Simulation summary

hybrid DFT (HSE06) run on diamond-cubic germanium, Ag on a lattice site, at the measured lattice, charge -2, spin 1/2, about Cs symmetry, nucleus: Ge with 4 Ge at 2.45 to 2.46 Å, 4.01 Å from the atom with the most spin, mean of 2 alike (remark: probably depends on the cell's size; sensitive to the k-mesh; the isotropic part lacks core polarization) finished: a_iso(⁷³Ge) = -10.0 MHz, ⁷³Ge anisotropic hf coupling A_aniso (A∥ = A_iso + 2A_aniso) = -2.00 MHz